compound	symmetry	method	result
CeGdAl2O6 (cerium gadolinium aluminum oxide)	Imm2	HSE06	calculated minimum direct band gap 3.69 eV
Cs2N2S	C2/c	r2SCAN+rVV10	energy separation between the two highest valence bands 0.00 eV
Y-Ir-Pd-Ga compound Y2IrPdGa4	Amm2	r²SCAN	occupation n_4s per Ga atom 1.1; centre of gravity of the occupied Ga 4s states with respect to the Fermi energy -6.74 eV; occupation n_4p per Ga atom 2.2; centre of gravity of the occupied Ga 4p states with respect to the Fermi energy -2.97 eV
La-Mg-Zn compound LaMg2Zn4	I4/mmm	r²SCAN	E_f -0.25 eV/atom
Mg-Cu-Zn compound Mg3CuZn8	R3m	r²SCAN	perceptual lightness L* 90; CIELAB a* (+ red, − green) -1; CIE 1976 b* coordinate -1; CIE 1976 a,b chroma 1
MgCo8	I4/mmm	r²SCAN	Co 3d projected DOS at the Fermi level (states/eV per Co atom) 0.57
Ra4ZrRu3O12	R-3m	r²SCAN	total magnetic moment per atom 0.00 μB per atom
Sc-Ni-Pd-Ag compound Sc4NiPd2Ag	R-3m	r²SCAN	reflection dip wavelength λ_dip 450 nm; dip reflectivity R_dip 28 %